Computed values

rhombohedral Sc7NiCl12 (R-3, rhombohedral), neutral Sc_i center, 40-atom simulation cell, with respect to the elemental phases / MACE-MPA-0 (machine-learned potential) / ΔEf: 0.91 eV
Sr2CrNbO6 (C2/m), neutral O interstitial, 30-atom cell, from the pure elements / r2SCAN (remark: not the ground state) / ΔEf: 1.68 eV
trigonal CrI3 (P-31m, trigonal), neutral Va_Cr center, 24-atom simulation cell, Cr-rich chemical potentials / HSE06+D3(BJ) (remark: doubtful: it includes the strain energy of another functional's geometry) / ΔEf: 5.55 eV
monoclinic ScInGaN3 (C2/m, monoclinic), neutral Va_Sc center, 24-atom simulation cell, with respect to the elemental phases / HSE06 (remark: doubtful: it includes the strain energy of another functional's geometry) / ΔEf: 9.87 eV
Mg3Al2Si3O12 (Ia-3d), neutral O vacancy, 80-atom cell, from the pure elements / MACE-MPA-0 (machine-learned potential) / ΔEf: 6.11 eV
monoclinic Ca5MnP4 (Cm, monoclinic), neutral Mn_Ca center (site 3 of 5), 30-atom simulation cell, with respect to the elemental phases / r2SCAN+rVV10 (remark: not the ground state) / ΔEf: 2.46 eV
In4AlN2As3 (P1), neutral N interstitial, 30-atom cell, from the pure elements / PBEsol / ΔEf: 1.68 eV
hexagonal HfTaB4 (P6/mmm, hexagonal), neutral Va_Ta center, 54-atom simulation cell, with respect to the elemental phases / r2SCAN+SOC (remark: doubtful: it includes the strain energy of another functional's geometry) / ΔEf: 1.16 eV
HfZrTiPd4As4 (P1), neutral Pd vacancy (site 4 of 4), 33-atom cell, from the pure elements / MACE-MPA-0+D3(BJ) (machine-learned potential) / ΔEf: 1.26 eV
tetragonal Hf4TiCN4 (I4/m, tetragonal), neutral Ti_Hf center, 30-atom simulation cell, with respect to the elemental phases / HSE06 (remark: doubtful: it includes the strain energy of another functional's geometry) / ΔEf: 0.11 eV
monoclinic AuI (C2/m, monoclinic), neutral Va_I center, 32-atom simulation cell, I-rich chemical potentials / HSE06+D3(BJ) (remark: doubtful: it includes the strain energy of another functional's geometry) / ΔEf: 3.05 eV
NaCuMnSe2 (Cm), neutral Mn vacancy, 30-atom cell, from the pure elements / BEEF-vdW (remark: doubtful: it includes the strain energy of another functional's geometry) / ΔEf: 0.76 eV
TaMoReS6, neutral Mo_S center (next to 1 Re and 2 Ta) in a sheet, 27-atom simulation cell, with respect to the elemental phases / r2SCAN / ΔEf: 5.44 eV
trigonal InGa2TeSe2 (P3m1, trigonal), neutral Va_Ga center (next to 1 In and 3 Se), 48-atom simulation cell, with respect to the elemental phases / rVV10 / ΔEf: 2.07 eV
tetragonal CsKS (P4/nmm, tetragonal), neutral Va_Cs center, 24-atom simulation cell, with respect to the elemental phases / HSE06 (remark: doubtful: it includes the strain energy of another functional's geometry) / ΔEf: 3.15 eV
trigonal SnGe2Te3 (P3m1, trigonal), neutral Va_Ge center (site 2 of 2), 24-atom simulation cell, with respect to the elemental phases / HSE06 (remark: doubtful: it includes the strain energy of another functional's geometry) / ΔEf: 0.32 eV